Computed values

Co1 Fe4 in I4/mmm, #139 was studied in r2SCAN, where its surface energy for the energetically favored orientation and termination equals 2.61 J m⁻² and its work function ϕ of the energetically favoured termination of the easiest-to-form crystal face equals 4.90 eV.